According to HISS, RuAl2 (space group I4/mmm) (+1.5% uniaxial strain along [001]) has a volume of 13.6 Å³/atom.

At the WC level, RhCu3 (space group Pmmm) (on the lattice of AuCu3) shows a net moment of 0.09 μB/atom.